{"compound": "non-crystalline SiO2 with free OH at an areal density of 1.4 nm⁻²", "system": "etch step (*O)2SiF2 + HF(g) + H2O(g) → (*O)SiF3 + *OH + H2O(g) (HF breaking the Si-O back bond, with H2O as the proton's relay; once the site has reacted with 1 HF), at the Si that starts bonded to F at 1.58, F at 1.58, O at 1.59 and O at 1.60 Å, whose 1.60 Å bond breaks, 1.45 nm² cell", "method": "HSE06-D3(BJ)//r²SCAN+rVV10", "remark": "not checked against measurements; one patch of a glass that a learned potential made; one site of one small amorphous model; the surface is metastable, as it has a lower form", "E_coads (both molecules before reaction, negative when bound) [eV]": -1.13, "energy of reaction for infinitely separated reactants and products [eV]": -0.33, "net energy change from separated reactants to separated products at the best site located [eV]": -0.55, "E(adsorbed products) − E(separated reactants) [eV]": -1.44}
{"compound": "β-Si3N4(0001) with 6.0 Cl and 6.0 NH per nm²", "system": "etch step (*N)2(*NH)SiCl + HF(g) + HF(g) → (*N)(*NH)SiClF + *NH + HF(g) (HF breaking the Si-N back bond (to *N), with a second HF as the proton's relay), 1.50 nm² cell", "method": "HSE06-D3(BJ)//r²SCAN+rVV10 with a CCSD(T) cluster correction", "remark": "not checked against measurements", "E_coads (both molecules before reaction, negative when bound) [eV]": -0.47, "energy of reaction for infinitely separated reactants and products [eV]": 0.44, "E(adsorbed products) − E(separated reactants) [eV]": 0.24}
{"compound": "Ge(110), with one H on each top Ge atom", "system": "etch step (*Ge)(*GeH)2Ge(OH) + H2O(g) + NH3(g) → (*GeH)2Ge(OH)2 + *GeH + NH3(g) (H2O breaking the Ge-Ge back bond, with NH3 as the proton's relay), 1.36 nm² cell", "method": "r²SCAN+rVV10", "remark": "not checked against measurements", "E_coads (both molecules before reaction, negative when bound) [eV]": -0.90, "energy of reaction for infinitely separated reactants and products [eV]": 0.30, "E(adsorbed products) − E(separated reactants) [eV]": 0.12, "desorption energy of the gas-phase product [eV]": 0.18}